We ran r²SCAN0 on trigonal Mn₂ZrO₆ (P3̄1m) (7.5 GPa) (remark: not the ground state) and found that its total magnetic moment per atom is 0.7 Bohr magnetons per atom.
We ran SCAN on cubic SnOsMn₂ (F4̄3m) (at the lattice parameters of Mn₂FeSn) and found that its total magnetic moment per atom is 1.9 Bohr magnetons per atom.
We ran PBEsol on YbMn2Sb2 (P-3m1) and found that its total magnetic moment per atom is 0.0 Bohr magnetons per atom.
When cubic Sn₂FeMn (Fm3̄m) is calculated with HSE12s, the total magnetic moment per atom is 1.9 Bohr magnetons per atom.